Calculated properties

* IrNiCuAl (space group F-43m), (110) face, 4.1 Å film: GGA-PBEsol electron work function 4.9 eV
* TaRuSi (space group Pnma), (010) face, 3.8 Å film: optB88-vdW electron work function 4.7 eV
* Pt5Ag6 (space group C2/m), (001) surface, 13.3 Å film: r²SCAN (remark: doubtful) electron work function 4.7 eV
* BaBi3 (space group Pm-3m), (111) surface, 11.7 Å film: r2SCAN+rVV10 electron work function 3.2 eV
* MoCo5 (space group P-62m), (10-10) surface, 3.8 Å film: vdW-DF2 electron work function 5.0 eV
* LaGa6 (space group P4/nbm), (101) face, 4.7 Å film: GGA-PBEsol electron work function 3.5 eV
* Ni8Sb (space group I4/mmm), (110) face, 10.6 Å film: vdW-DF-C09 electron work function 4.7 eV
* TiPd7Cu4 (space group P-3m1), (10-10) face, 7.4 Å film: HSE electron work function 4.9 eV